We ran PBE+D4 on monoclinic InGaO3 (space group C2/m, monoclinic) (-1% uniaxial strain along [010]) and found that its ΔE vs. the undeformed cell is 0.846 meV atom⁻¹ and its uniaxial stress (+ tensile, − compressive) is -2.154 GPa.
When CrCo3Tl2Se4 (space group P-4m2, tetragonal) is calculated with DFT (r2SCAN), the density of electronic states g(E) within roughly 0.2 eV on either side of the Fermi level is 0.803 states/eV per atom, the spin polarization around the Fermi energy is 18.28 % and the largest on-site spin moment is 3.008 μB.
We ran r2SCAN+rVV10 on SnC3 (space group P-6m2, hexagonal) and found that its average volume per atom is 15.8 A^3/atom.
We ran DFT (r2SCAN) on HfZrCN (space group P4/mmm, tetragonal) (at 4.5 GPa) and found that its lowest optical phonon frequency at Γ (imaginary shown as negative) is 189.4 cm-1.